When HfO2:Nd (6.25 cat%) in the monoclinic P21/c phase with compensating V_O on 1.56% of sites (unstressed, disorder represented by a single Hf30Nd2O63 quasirandom cell) is calculated with r2SCAN+rVV10, the effective coordination number of Nd is 6.2, the average bond length of Nd is 2.315 Å, the effective coordination number of Hf is 6.6, the average bond length of Hf is 2.126 Å, the effective coordination number of O is 3.4 and the average bond length of O is 2.133 Å.